Computed values

- TiSnS4(110) (Imma), t_film = 7.6 Å: DFT (PBE) ionization potential 6.20 eV
- WSSe, neutral S vacancy in a sheet, 36-atom cell: DFT (PBEsol) (remark: doubtful) ionization potential 5.08 eV
- ZnSnO3(100) (C2/m), t_film = 6.3 Å: PBE+D3 ionization potential 6.16 eV
- Ge6TeS5, free-standing 2D crystal: DFT-LDA ionization potential 4.38 eV
- BN, germanium substitutional on nitrogen (GeN) in a sheet, 1-in-16 replacement: SCAN ionization potential 5.41 eV
- wurtzite GaN (P63mc), (10-10) surface, 11.0 Å film: HSE06@PBE ionization potential 6.54 eV [experiment: GaN (P63mc): ionisation energy 7.5 eV (p-type; sum of electron affinity and band gap)]
- InScZnO4(11-20) (R3m), t_film = 6.8 Å: PW91 ionization potential 5.39 eV
- SnGe2STe2(010) (Cm), t_film = 4.2 Å: DFT-LDA ionization potential 5.09 eV